Computed values

formula & space group & system & method & result \\
\hline
monoclinic indium tantalate & - & substitutional copper impurity at the tantalum site (Cu$_{\mathrm{Ta}}$), site fraction 1/4 & r2SCAN meta-GGA & ΔE$_{sub}$ 12.8 eV \\
monoclinic Ga$_6$AlN$_7$ & Cm & - & r2SCAN+D3(BJ) & calculated maximum bandgap in the neighbourhood of the Fermi energy 2.529 eV; calculated gap between the highest occupied and lowest unoccupied levels 2.529 eV \\